{"compound": "BiBr3Cl3Li2Rb", "space_group": "No. 1", "system": "biaxial ε∥ = +1%, (100) plane", "method": "PET-MAD-S 1.6 (machine-learned potential)", "volume [Å³ per atom]": 32.6}
{"compound": "Au3MnNb3Ti3Zr2", "space_group": "No. 35", "method": "DFT-PBEsol", "volume [Å³ per atom]": 17.2}
{"compound": "Ir3Mg", "space_group": "No. 44", "system": "biaxial ε∥ = -0.75%, (001) plane", "method": "HSEsol", "volume [Å³ per atom]": 13.8}
{"compound": "AuBrCa2O2", "space_group": "No. 166", "system": "biaxial ε∥ = -1.5%, (0001) plane", "method": "DFT-PBEsol", "volume [Å³ per atom]": 19.0}